crystal; case; method; largest spin moment on one atom [μB]
GeCrTe3; nanosheet; r²SCAN; 3.028